Computed values

According to r2SCAN+rVV10, C15H16O2S2 [No. 2] has an energy spacing of the two uppermost valence bands of 0.09 eV.
According to r2SCAN+rVV10, CdGaF5·7H2O [No. 2] has an energy spacing of the two uppermost valence bands of 0.01 eV.
According to r2SCAN+rVV10, ZnTiF6·6H2O [No. 148] has an energy spacing of the two uppermost valence bands of 0.00 eV.
According to r2SCAN+rVV10, Na3PrCl6 [R3] has an energy spacing of the two uppermost valence bands of 0.00 eV.
At the r2SCAN+rVV10 level, C4H6NO5Rh [P21/c] shows an energy spacing of the two uppermost valence bands of 0.00 eV.
At the DFT (r2SCAN) level, Ra3HgGe2O8 [No. 164] shows an energy spacing of the two uppermost valence bands of 0.00 eV.
According to r2SCAN+rVV10, Sn2H3CPO3Cl2 [No. 2] has an energy spacing of the two uppermost valence bands of 0.20 eV.
According to r2SCAN+rVV10, Rb3Dy3TeS8 [No. 166] has an energy spacing of the two uppermost valence bands of 0.53 eV.
At the r2SCAN+rVV10 level, BaAsSe3 [No. 14] shows an energy spacing of the two uppermost valence bands of 0.00 eV.
According to DFT (r2SCAN), RbK2DyV2O8 [No. 164] has an energy spacing of the two uppermost valence bands of 0.00 eV.
At the DFT (r2SCAN) level, BaAcTcN4 [P21/m] shows an energy spacing of the two uppermost valence bands of 0.00 eV.
According to DFT (r2SCAN), Na6FeH8 [No. 225] has an energy spacing of the two uppermost valence bands of 0.00 eV.
At the r2SCAN+rVV10 level, Rb3KCu2P2 [No. 6] shows an energy spacing of the two uppermost valence bands of 0.36 eV.
At the DFT (r2SCAN) level, CsLaTiO4 [No. 11] shows an energy spacing of the two uppermost valence bands of 0.00 eV.
At the DFT (r2SCAN) level, Zn2SiS4 [I-42m] shows an energy spacing of the two uppermost valence bands of 0.56 eV.
According to DFT (r2SCAN), SrHAsO4·H2O [No. 61] has an energy spacing of the two uppermost valence bands of 0.00 eV.
At the r2SCAN+rVV10 level, CsNaPbS2 [No. 12] shows an energy spacing of the two uppermost valence bands of 0.00 eV.
According to DFT (r2SCAN), Hf7SiO16 [No. 2] has an energy spacing of the two uppermost valence bands of 0.01 eV.
According to DFT (r2SCAN), LuCuO2 [P63/mmc] has an energy spacing of the two uppermost valence bands of 0.00 eV.
At the r2SCAN+rVV10 level, C18H13Cl2NO3 [No. 2] shows an energy spacing of the two uppermost valence bands of 0.03 eV.
According to r2SCAN+rVV10, C14H4S12 [No. 2] has an energy spacing of the two uppermost valence bands of 0.63 eV.
At the DFT (r2SCAN) level, Sc(SeO3)Br [Pnma] shows an energy spacing of the two uppermost valence bands of 0.00 eV.
According to r2SCAN+rVV10, elpasolite Cs2NaYCl6 has an energy spacing of the two uppermost valence bands of 0.00 eV.
At the r2SCAN+rVV10 level, Pb2Sb2S5 [No. 62] shows an energy spacing of the two uppermost valence bands of 0.00 eV.